DFT results

According to hybrid DFT (HSE06), PN2H (R3) has a computed bandgap energy of 6.90 eV. According to r2SCAN+rVV10, SbTeI (P3m1) has an effective hole mass mh* along the direction of largest mass of 0.70 m₀, a splitting between the top two valence bands at the VBM of 1.23 eV, a smallest vertical gap to the next band up among states near the conduction band edge of 0.36 eV, a minimum splitting between the top two valence bands near the VBM of 1.08 eV, a largest effective mass of either carrier type along any direction of 0.78 m₀ and a max(m*_DOS,e, m*_DOS,h) of 1.50 m₀. According to r2SCAN+rVV10, Ac2BiSbO2 (P-4m2) has an E_f of -2.42 eV per atom. At the DFT (r2SCAN) level, Ra3Ba2Ge3 (I-42m) shows a cell volume per atom of 40.2 Å³/atom. At the DFT (r2SCAN) level, LuZr2Be3B3 (P-6m2) shows a mass per unit volume of 6.32 g/cc, an energy above the lowest-energy combination of other phases of 116 meV per atom, a cohesive energy (E_coh) of 5.60 eV per atom and a total density of states (TDOS) at EF of 0.38 per eV per atom. According to DFT (r2SCAN), CsLuHg4 (P6/mmm) has an E_f of -0.30 eV per atom. At the r2SCAN+U level, NiCrF6 (R-3) shows a mass per unit volume of 3.99 g/cc and an energy above the lowest-energy combination of other phases of -33 meV per atom. According to DFT (r2SCAN), NaBC4O8 (I-42m) has an E_f of -1.51 eV per atom. According to r2SCAN+rVV10, RbMnBi (P4/nmm) has a net spin moment of 0.00 Bohr magnetons per atom. According to hybrid DFT (HSE06), Na2(N3)Cl (R-3m) has a computed direct gap Eg^dir of 5.78 eV. According to DFT (PBEsol), ScHfN2 (I41/amd) has a mass per unit volume of 9.31 g/cc and a total density of states (TDOS) at EF of 0.22 per eV per atom. At the r2SCAN+rVV10 level, V2O5 (C2) shows an E_f of -2.46 eV per atom. As measured, V2O5 (Pmmn) has a formation enthalpy of -380 kcal/mol, or -2.35 eV/atom (298 K). At the DFT (r2SCAN) level, Mg6Ga2Sn (P-62m) shows a cell volume per atom of 21.7 Å³/atom. At the DFT (r2SCAN) level, CaNi2P2 (I4/mmm) shows a cell volume per atom of 14.1 Å³/atom. At the G0W0 with spin-orbit coupling level, CaHfO3 (R3c) shows a computed bandgap energy of 7.03 eV. According to DFT (r2SCAN), Ba2MgAl3 (R-3m) has a flat-surface solar absorptance of 38 %, a plasmonic figure of merit −ε′/ε″ at 633 nm of 0.18, an optical reflectance for 633 nm light of 58 %, a visible light transmission (VLT) at 10 nm film thickness of 25 % and a ΔR between polarizations at 633 nm of 6 points. According to HSE06, on the structure from r2SCAN, of the electrons alone, CaSiF6 (Fm-3m) has an index of refraction calculated with HSE06 of 1.323 and a Δn (HSE06) of 0.000. According to DFT (r2SCAN), SiO2 (I-42d) has a bulk modulus B of 26 GPa. In the lab, SiO2 (amorphous, fused quartz) shows a bulk modulus of 36.4 GPa (ultrasonic). According to r2SCAN+rVV10, Li2GeTe2 (P-3m1) has an energy above the lowest-energy combination of other phases of 75 meV per atom. According to DFT (r2SCAN), NaAlS2 (I-4m2) has a computed bandgap energy of 3.11 eV. According to DFT (r2SCAN), Ce4Rh3 (I-43d) has a cell volume per atom of 24.1 Å³/atom. At the r2SCAN+rVV10 level, double perovskite Cs2NaYBr6 shows a highest zone-centre vibrational wavenumber excluding the longitudinal-optical (LO) shift of 207 cm^-1, a frequency of the most intense Raman mode in the 120–400 cm⁻¹ range of 185 cm^-1, a Raman scattering efficiency of the strongest peak in the 120–400 cm⁻¹ range of 39.5 10⁻⁹ per cm and steradian, a differential Raman cross-section per unit volume summed over all non-LO lines between 120 and 400 cm⁻¹ of 45.2 10⁻⁹ per cm and steradian and an integrated intensity of the strongest Raman peak between 120 and 400 cm⁻¹ relative to the whole spectrum of 18 %. At the DFT (r2SCAN) level, Pt5InSi (P4/mmm) shows an E_f of -0.60 eV per atom. According to hybrid DFT (HSE06), RbGeAsI6 (R3) has a computed bandgap energy of 1.56 eV. According to DFT (r2SCAN), K2PtH6 (Fm-3m) has a mass per unit volume of 3.47 g/cc, an energy above the lowest-energy combination of other phases of -102 meV per atom and a cohesive energy (E_coh) of 2.86 eV per atom. According to r2SCAN+rVV10, Si2N2IBr (Pc) has a highest zone-centre vibrational wavenumber excluding the longitudinal-optical (LO) shift of 966 cm^-1, a frequency of the most intense Raman mode in the 120–400 cm⁻¹ range of 146 cm^-1, a Raman scattering efficiency of the strongest peak in the 120–400 cm⁻¹ range of 432.0 10⁻⁹ per cm and steradian, a differential Raman cross-section per unit volume summed over all non-LO lines between 120 and 400 cm⁻¹ of 668.3 10⁻⁹ per cm and steradian and an integrated intensity of the strongest Raman peak between 120 and 400 cm⁻¹ relative to the whole spectrum of 34 %. According to r2SCAN+rVV10, SrZrN2 (R-3m) has a net spin moment of 0.00 Bohr magnetons per atom. According to an optimally tuned hybrid with spin-orbit coupling, Ba4(O2)Br6 (P6_3mc) has a computed bandgap energy of 6.68 eV. At the r2SCAN, intrinsic part, bands filled at 300 K level, TlCu2Te2 (I4/mmm) shows an intrinsic spin Hall conductivity calculated with r²SCAN of 41 ħ/e S/cm and a r2SCAN spin Hall conductivity with spin polarization parallel to the spin current of 127 ħ/e S/cm. According to DFT (r2SCAN), TiMo5P2 (I222) has a net spin moment of 0.00 Bohr magnetons per atom. At the DFT (r2SCAN) level, RbTaMoO6 (P1) shows a net spin moment of 0.00 Bohr magnetons per atom. According to hybrid DFT (HSE06), alpha-SeO2 has a computed direct gap Eg^dir of 5.43 eV.